Calculated properties

Q: What does r²SCAN give for the (10-11) facet of La$_{7}$Pt$_{3}$ (space group P6$_{3}$mc)?
A: The surface energy is 0.91 J/m2.

Task: estimate the DD-r²SCANH with spin-orbit coupling result for ZnBe$_{3}$Se$_{4}$ (space group P3m1).
Answer: excess of the least direct gap over the band gap by DD-r2SCANH 0.43 eV

Q: What does r²SCAN give for BaCu$_{2}$Zn$_{9}$ (space group I4$_{1}$/amd)?
A: The volume is 16.1 Å³/atom.

Task: estimate the r²SCAN+DMFT at 600 K with no U on the anions and a fixed double counting, paramagnetic, from the conductivity under 0.5 eV result for ZnMn$_{4}$Fe$_{3}$N$_{8}$ (space group P-4m2) (double counting: fixed, bands: r2scan, kelvin: 600, wavelength: 5000).
Answer: plasma energy of the conductivity under 0.5 eV by DMFT 3.78 eV

Q: What does r²SCAN give for the (11-24) facet of PaB$_{12}$ (space group P6$_{3}$/mmc)?
A: The work function is 4.74 eV.

Task: estimate the r²SCAN result for the (10-14) facet of KGdS$_{2}$ (space group R-3m).
Answer: ionization potential 4.97 eV

Q: What does r²SCANh give for Ti$_{3}$SnPo$_{4}$O$_{16}$ (space group C2)?
A: The calculated band gap with spin-orbit coupling is 2.98 eV and the density is 7.81 g/cm³.

Task: estimate the r²SCAN+rVV10 result for W$_{3}$O$_{5}$(PO$_{4}$)$_{2}$ (space group P-1).
Answer: spin polarisation of the current, negative for the minority spin 58 %, root-mean-square Fermi velocity 5.43 10⁵ m/s, lowest plasma frequency of any direction 0.48 eV, resistivity times mean free path 37.9 10⁻¹⁶ Ω m², resistivity times mean free path, along the best axis 20.5 10⁻¹⁶ Ω m² and highest plasma frequency 3.74 eV

Task: estimate the r²SCAN result for Si2Se3 (space group P-31m).
Answer: magnetic moment 0.00 μB/atom

Measurements on MoSi2 (I4/mmm) find a Young's modulus of 406.9 GPa (ceramic, about 5% porosity). Measurements on MoSi2 (tetragonal, I4/mmm) find a shear modulus of 162.9 GPa (298 K, sample density 5.966 g/cm3, about 95% dense).
Q: What does r²SCAN give for MoSi2 (space group Fddd)?
A: The shear modulus is 131 GPa and the Young's modulus is 328 GPa.

Q: What does Boltzmann equation in r²SCAN+rVV10 give for MgBeTe$_{2}$ (space group I-42d)?
A: The share of the lattice thermal conductivity that is tunnelling between modes at 300 K by the Boltzmann equation in r2SCAN is 0.73 %, the ratio of the best direction's lattice thermal conductivity to the worst's at 300 K by the Boltzmann equation in r2SCAN is 1.13, the lattice thermal conductivity in its worst direction at 300 K by the Boltzmann equation in r2SCAN is 14.18 W/(m K), the mean width of the phonons, as a share of their frequency, at 300 K by the Boltzmann equation in r2SCAN is 0.49 %, the mean lattice thermal conductivity at 300 K by the Boltzmann equation in r2SCAN is 15.38 W/(m K) and the mean lattice thermal conductivity in r2SCAN with dispersion forces at 300 K in grains of 20 nm is 3.1 W/(m K).

Q: What does r²SCAN give for the (10-11) surface of Sr2Bi2ZnTi3O12 (space group R3)?
A: The surface energy is 0.92 J/m2.

Task: estimate the Boltzmann equation in r²SCAN result for BeScAlTiO$_{6}$ (space group P2$_{1}$/c).
Answer: share of the lattice thermal conductivity that is tunnelling between modes at 300 K by the Boltzmann equation in r2SCAN 10.60 %, ratio of the best direction's lattice thermal conductivity to the worst's at 300 K by the Boltzmann equation in r2SCAN 1.20, lattice thermal conductivity in its worst direction at 300 K by the Boltzmann equation in r2SCAN 7.23 W/(m K), mean width of the phonons, as a share of their frequency, at 300 K by the Boltzmann equation in r2SCAN 1.66 % and mean lattice thermal conductivity in r2SCAN at 300 K 7.9 W/(m K)

When InN (P63mc) is measured, the band gap is 0.7 eV (300 K, direct) and the density is 6.81 g/cm³ (298 K).
Q: What does HSE06 give for hexagonal indium mononitride?
A: The calculated least direct gap is 0.71 eV and the density is 6.93 g/cm³.

Task: estimate the r²SCAN result for Ti$_{6}$Ru$_{6}$AsP$_{5}$ (space group P-62m).
Answer: density 7.46 g/cm³, energy above competing phases 24 meV/atom, cohesive energy 5.80 eV/atom and states at Fermi level 0.86 per eV per atom

Q: What does r²SCAN+U+rVV10 give for Cu(CO)(BF4) (space group R3m)?
A: The magnetic moment is 0.00 μB/atom.

Q: What does r²SCAN+rVV10 give for Er$_{2}$HfS$_{5}$ (space group C2/m)?
A: The density is 5.82 g/cm³ and the energy above competing phases is 52 meV/atom.

Task: estimate the r²SCAN result for the (100) facet of PbTh$_{3}$O$_{8}$ (space group P4/nbm).
Answer: surface energy 1.04 J/m2

Q: What does r²SCAN give for Ba$_{2}$SrC$_{6}$F$_{5}$ (space group P-6m2)?
A: The volume is 13.2 Å³/atom.

Task: estimate the r²SCAN+U, Reuss's bound at 300 K result for PtTiO4 (space group Cmmm).
Answer: Reuss bulk modulus at 300 K by r2SCAN+U 242.7 GPa

Task: estimate the r²SCANh result for Zn2GaPN4 (space group I-4) (remark: without LO-TO splitting).
Answer: highest zone-center phonon 903 cm-1

Task: estimate the HSE06 result for AcAlN$_{2}$ (space group P2$_{1}$/c).
Answer: formation energy -1.31 eV/atom

Task: estimate the Boltzmann transport in two models of scattering (r²SCAN's bands fitted to HSE06's, with spin-orbit coupling) result for hafnium monosulfide (space group I4$_{1}$md).
Answer: two-signed Seebeck coefficient at 300 K 0.0 μV/K

Experimentally, HgS (P3121) has a band gap of 2.1 eV (red form).
Q: What does r²SCAN+rVV10 give for HgS (space group I41/acd)?
A: The calculated band gap is 1.21 eV.

Q: What does a learned potential, on a structure that the potential relaxed and DFT didn't give for Li$_{2}$Ba$_{2}$BiTe$_{3}$ (space group P-4m2)?
A: The volume by a learned potential, on a structure that it relaxed and DFT didn't is 30.85 Å³ per atom, the formation energy by a learned potential, on a structure that it relaxed and DFT didn't is -1.379 eV per atom and the energy above rivals by a learned potential, on a structure that it relaxed and DFT didn't is 122 meV per atom.

Task: estimate the r²SCAN result for MgAl3 (space group R-3m) (spin-orbit: if heavy).
Answer: logarithmic mean energy of the phonons that couple in r2SCAN, with any correction for spin-orbit coupling 24.1 meV, London penetration depth without defects in r2SCAN, with any correction for spin-orbit coupling 24 nm, coherence length without defects in r2SCAN, with any correction for spin-orbit coupling 1921 nm and product of λ and the phonons' mean square energy in r2SCAN, with any correction for spin-orbit coupling 316 meV²

Q: What does optB86b-vdW give for platinic oxide (space group R-3m)?
A: The volume is 12.2 Å³/atom.

Task: estimate the Boltzmann equation in the hybrid HSE06+D3 result for vanadium difluoride (space group P-3m1) (temperature: 300).
Answer: mean width of the phonons, as a share of their frequency, at 300 K by the Boltzmann equation in HSE06 0.92 % and share of the lattice thermal conductivity that is tunnelling between modes at 300 K by the Boltzmann equation in HSE06 0.49 %

Q: What does r²SCAN give for InAl3N4 (space group P-43m)?
A: The formation energy is -1.17 eV/atom.

Q: What does Boltzmann equation in r²SCAN+rVV10 give for K$_{2}$CdZnP$_{2}$ (space group Pmm2) (temperature: 300)?
A: The mean lattice thermal conductivity at 300 K by the Boltzmann equation in r2SCAN is 2.12 W/(m K), the lattice thermal conductivity in r2SCAN with dispersion forces at 300 K in the worst direction is 1.05 W/(m K), the ratio of the lattice thermal conductivity in r2SCAN with dispersion forces at 300 K in the best direction to that in the worst is 2.7, the mean width of the phonons, as a share of their frequency, in r2SCAN with dispersion forces at 300 K is 2.4 % and the share of the lattice thermal conductivity that is tunnelling between modes at 300 K by the Boltzmann equation in r2SCAN is 4.68 %.

Q: What does r²SCAN give for the (10-12) facet of Sc$_{4}$As$_{3}$Te (space group P6$_{3}$/mmc)?
A: The work function is 3.94 eV.

Task: estimate the r²SCAN, for the best-conducting or the mean polarisation result for NiCuSi (space group P63/mmc) (remark: above a zero of ε1 at 1.80 eV that is too damped to count).
Answer: energy of the lowest plasmon for the best-conducting or the mean polarisation 19.02 eV